Computed values

## single gas-phase pair of neutral Na and Sr atoms, lowest electronic state found, head-on collision, vs. center-of-mass energy
scalar-relativistic CCSD(T) results
remark: not checked against measurements
distance of closest approach at 1000 eV: 0.4777 angstrom
distance of closest approach at 3000 eV: 0.3112 angstrom

## amorphous InGaZnO4 quenched at 3 K/ps, Ga atom (bonded to 5 O; 2.85 Å from the defect) at an O vacancy holding two H (charge +2; as one H on metal and a hydroxyl; the missing O was bonded to 1 In, 1 Ga and 2 Zn; nearest metals Ga at 1.9 Å, Zn at 2.1 Å, Zn at 2.5 Å, In at 2.6 Å and Ga at 3.5 Å)
HSE06 on r²SCAN geometries results
remark: such values missed their lab check; a learned potential made the glass; includes a lasting rearrangement of the glass
C_Q (e²qQ/h) of ⁷¹Ga: 21.4 MHz

## the gas-phase dissociative ionization e⁻ + RhCp(C2Me2) → RhCp⁺ + MeC≡CMe + 2 e⁻, C2Me2: 2-butyne
PBE0-D3(BJ)//ωB97X-D3(BJ) results
remark: not checked against measurements
minimum energy thermochemically required for the reaction at 0 K: 9.13 eV

## single gas-phase pair of neutral V and Te atoms, lowest electronic state found, head-on collision, vs. center-of-mass energy
scalar-relativistic r²SCAN results
remark: not checked against measurements
distance of closest approach at 300 eV: 0.863 angstrom
distance of closest approach at 1000 eV: 0.613 angstrom
distance of closest approach at 3000 eV: 0.4305 angstrom

## vacuum-separated HfO2 (001) slab containing 6 cation planes and constructed from the tetragonal structure (space group P42/nmc), indexed in a 3.6 × 3.6 × 5.2 Å basis, double-sided replacement of oxygen with NH, 1 per side per 25 Å² cell
r²SCAN+rVV10 results
remark: not checked against measurements; it may have no barrier to the lower form; only metastable
surface excess stress parallel to the cell edge of length 5.04 Å (positive values indicate tension): 1.52 N/m
surface stress σ_s perpendicular to the 5.04 Å cell vector (negative if compressive): 1.52 N/m
absolute off-diagonal component of the surface stress tensor, with one axis along the 5.04 Å cell edge: 5.65 N/m

## diamond cubic Si (space group Fd-3m), Al on Si's site next to Ga on Si's site, charge -1, spin 1/2, about C3v symmetry, nucleus: Si with 3 Si at 2.34 to 2.36 Å and 1 Ga at 2.37 Å, 2.37 Å from the atom with the most spin, mean of 3 alike
r²SCAN on HSE06 geometries results
N↑ − N↓ in the atom's Voronoi cell: 0.027 electrons

## amorphous gallium zinc oxide with an atomic Ga:Zn ratio of 1:5, Zn atom (bonded to 4 O at 1.94 to 2.01 Å), non-defective cell, melt-quench realization 1
LAK on r²SCAN geometries results
remark: such values missed their lab check; a learned potential made the glass
⁶⁷Zn quadrupolar coupling constant C_Q: 21.6 MHz

## gas-phase dissociation SeH(OtBu)⁻ → Se(OtBu) + H⁻
ωB97M-V//ωB97X-D3(BJ) results
remark: not checked against measurements
E_diss at 0 K: 2.75 eV

## 4H-silicon carbide, F(C)-v(C) pair, 4H polytype, charge 0, spin 1/2, on the quasi-cubic site of C and the quasi-cubic site of C, about C1 symmetry, nucleus: C with 4 Si at 1.86 to 1.89 Å, 1.86 Å from the atom with the most spin
PBEsol on HSE06 geometries results
¹³C Fermi contact term a: 1.34 MHz
¹³C anisotropic hyperfine parameter b (A∥ = a + 2b): 3.09 MHz
N↑ − N↓ in the atom's Voronoi cell: 0.034 electrons

## amorphous Al2O3 with 7.2×10¹⁴ OH/cm², reaction O-[C6H15Si]* + MoO2Cl2 → O-MoOCl2(O[C6H15Si])* at a full inhibitor layer of butyl(dimethylamino)dimethylsilane (bound by SiMe2(nBu)(NMe2) + H* → SiC6H15* + C2H7N; 2.7 per nm²), lateral cell area 1.11 nm², under 10 Pa of gas
transition-state theory on rev-vdW-DF2//r²SCAN+rVV10 results
remark: not checked against measurements; a higher saddle may lie on the way; an unconfirmed saddle; one patch of a glass that a learned potential made; the product can fall back, so it assumes a further step that takes 1 s; the slab has a lower form; with estimated vibrations
base-10 logarithm of the per-site net rate in s⁻¹ at 250 °C, assuming no competing reactions: -10.8
base-10 logarithm of the per-site net rate in s⁻¹ at 400 °C, assuming no competing reactions: -10.6
base-10 logarithm of the per-site net rate in s⁻¹ at 550 °C, assuming no competing reactions: -11.2

## Mo (110), bare, reaction [C5H14NSi]* + TaCl5 → Cl* + [C5H14NSi]TaCl4* at a full inhibitor layer of (dimethylamino)trimethylsilane (bound by SiMe3(NMe2) → SiC5H14N* + ½ H2; 2.0 per nm²), lateral cell area 1.54 nm², under 10 Pa of gas
transition-state theory on optB88-vdW//r²SCAN+rVV10 results
remark: not checked against measurements; an upper limit; with estimated vibrations
base-10 logarithm of the per-site net rate in s⁻¹ at 250 °C, assuming no competing reactions: 4.1
base-10 logarithm of the per-site net rate in s⁻¹ at 400 °C, assuming no competing reactions: 4.0
base-10 logarithm of the per-site net rate in s⁻¹ at 550 °C, assuming no competing reactions: 1.5

## free-standing 2H-WSe2 monolayer containing Co_W beside V_Se
dielectric-dependent range-separated hybrid r²SCAN results
remark: such values missed their lab check
(0/+) thermodynamic transition level above the valence band edge: 0.57 eV
(0/+) thermodynamic transition level below the conduction band edge: 2.00 eV
ε(+1/0) − E_vac: -5.19 eV
(-/0) thermodynamic transition level above the valence band edge: 1.54 eV
(-/0) thermodynamic transition level below the conduction band edge: 1.04 eV
ε(0/-1) − E_vac: -4.23 eV